DFT results

2H-MoS2 (P63/mmc) with P on 1.56% of the S sites (5.8×10²⁰ cm⁻³), bulk layered crystal, periodic array of neutral dopants, at the undoped r2SCAN+rVV10 lattice, no spin-orbit coupling; r2SCAN on r2SCAN+rVV10 geometries (remark: not checked against measurements); valence band maximum relative to the Fermi level: 0.285 eV; CBM position above E_F: 1.264 eV
α-Al2O3 [R-3c], Ge on Al's site next to Si on Al's site, charge +1, spin 1/2, about C1 symmetry, nucleus: O with 3 Al at 1.84 to 1.94 Å and 1 Ge at 2.14 Å, 2.14 Å from the atom with the most spin; r2SCAN on HSE06 geometries (remark: this charge is never the stable one); electric quadrupole interaction constant eQV_zz/h of O-17: 2.39 MHz; spin-up minus spin-down electron count in the atom's Voronoi cell: 0.078 electrons
TiAl3 [I4/mmm], D022 structure, in tension along [001], other stresses relaxed; r2SCAN meta-GGA; separation of the titanium–aluminum neighbours most extended by the load at 12.5% applied tensile strain: 3.060 Å; separation of the titanium–aluminum neighbours most extended by the load at 15% applied tensile strain: 3.101 Å; separation of the titanium–aluminum neighbours most extended by the load at 17.5% applied tensile strain: 3.143 Å; separation of the titanium–aluminum neighbours most extended by the load at 20% applied tensile strain: 3.185 Å
cubic SrTiO3 (Pm-3m) with Ta/(Ta+Ti) = 12.5% (2.1×10²¹ cm⁻³), periodic dopants in charge state q = 0, undoped lattice parameters from r2SCAN, w/o SOC; LAK on r2SCAN geometries (remark: not checked against measurements; forms that distort the whole host were lower); change in VBM energy due to doping, with the host atom cores as reference: -0.183 eV; spectral weight P_Km(k) of the valence band edge state: 99 %; Ta-projected weight of the valence-band edge: 0.0 %; doping-induced conduction band edge shift (aligned at the host cores): 0.078 eV; spectral weight retained by the conduction band edge: 98 %; tantalum character of the conduction band edge: 8.9 %
cubic zinc sulfide, substitutional phosphorus on the sulfur site (PS), charge state +3; r2SCAN meta-GGA (remark: such values missed their lab check, which had only other elements); initial-state Zn 2p core-level binding energy shift relative to the pristine crystal for an atom 2.3 Å from the defect center: 1.71 eV; initial-state Zn 2p core-level binding energy shift relative to the pristine crystal for an atom 2.4 Å from the defect center: 1.17 eV; initial-state S 2p core-level binding energy shift relative to the pristine crystal for an atom 2.6 Å from the defect center: 2.22 eV; initial-state S 2p core-level binding energy shift relative to the pristine crystal for an atom 2.8 Å from the defect center: 1.86 eV; initial-state Zn 2p core-level binding energy shift relative to the pristine crystal for an atom 3.0 Å from the defect center: 1.89 eV; initial-state Zn 2p core-level binding energy shift relative to the pristine crystal for an atom 3.6 Å from the defect center: 1.54 eV
nitrided SiO2 on 4H-SiC(11-20), Si atom (bonded to 1 H at 1.43 Å and 3 O at 1.61 to 1.63 Å; bonded to the added H; 1.5 Å into the amorphous SiO2 from the interface) at interstitial H (charge -1; 2.4 Å into the amorphous SiO2 from the interface) in a stack; HSE06 hybrid DFT (remark: one small model of the interface); net charge on Si from ground-state IAO population analysis: 1.61 e
amorphous InGaZnO4 of low density (5.24 g/cm³), In atom (neighbours O at 2.03, 2.06, 2.07 and 2.08 Å; nearest metal In at 3.36 Å; 5.95 Å from the defect) at an O vacancy holding one H (charge 0; as H on metal; the missing O was bonded to 2 Ga and 1 Zn; nearest metals Ga at 1.8 Å, Ga at 1.8 Å, In at 3.0 Å, Zn at 3.1 Å and Zn at 4.0 Å); r2SCAN meta-GGA (remark: a learned potential made the glass; this form is never the stable one in HSE06); spin-up minus spin-down s-electron count in the atomic PAW sphere: 0.002 electrons; α minus β p-electron population in the atom's PAW sphere: 0.001 electrons; atomic d spin population ρ_d within the PAW radius: 0.000 electrons
regular silicon-oxygen bond near the interface of amorphous Al2O3 on amorphous SiO2, 0.4 Å into the amorphous Al2O3 from interface 1, total charge 0, reaction: Si-O + H2O → Si-OH + H-O; HISS (remark: one path at one site in one model; the molecule starts bonded to another atom; not checked against measurements); activation energy of the forward reaction: 2.69 eV; ΔE_rxn: 0.74 eV
one scandium atom incorporated at the silicon lattice site 2.1 Å below the ScSi (010) surface terminated by scandium, c < a < b setting, Sc moves off the lattice site on relaxation; RPBE on rescaled rev-vdW-DF2 geometries (remark: the same calculation in rev-vdW-DF2 missed its lab check on pure metals; a host atom moved far off its site; reference state: run without spin, though it may be magnetic); impurity segregation energy, E(this site) − E(same site type 5.4 Å deep): -0.30 eV
cubic BAs [F-43m], Bi on B's site; DD-RSH-CAM; nearest-neighbour Bi–As distance, charge state +2: 2.48 Å; displacement of Bi from the lattice site in charge state +2: 0.10 Å; nearest-neighbour Bi–As distance, charge state +1: 2.50 Å; displacement of Bi from the lattice site in charge state +1: 0.17 Å; nearest-neighbour Bi–As distance, charge state 0: 2.54 Å; displacement of Bi from the lattice site in charge state 0: 0.44 Å
zinc-blende gallium arsenide, vacancy-carbon pair (VAs–CAs), M_tot = 1 μ_B at q = +1, M_tot = 0 μ_B at q = 0; r2SCAN meta-GGA (remark: one charge is never the lowest (negative U); one charge would lose its carrier to a band; this method missed its lab check); charge-state transition level (0/+) referenced to the VBM: -0.12 eV; charge-state transition level (0/+) under the CBM: 1.08 eV
amorphous phase of In-Ga-Zn-O with 3:1:2 cation stoichiometry, O atom (bonded to 2 In and 2 Zn; 3.75 Å from the defect) at an O vacancy with one H 4.4 Å away (charge -1; as H on metal; the missing O was bonded to 3 In; the metals nearest to the vacant site are In at 1.5 Å, In at 2.2 Å, Ga at 2.5 Å, In at 2.7 Å and In at 3.5 Å); r2SCAN meta-GGA (remark: not checked against measurements; a learned potential made the glass; it may ionize in a larger cell; metals trap two of the electrons, and in HSE06 such forms are almost never as stable as charge +1; includes a lasting rearrangement of the glass; without the cell's charged background, about 0.2 eV higher per unit of positive charge; with the core hole its sign may differ); O 1s binding energy shift in the initial-state approximation, relative to the O mean in the pristine film: 0.41 eV; initial-state O 1s core-level shift (CLS) from the same atom's binding energy in the pristine structure: -0.05 eV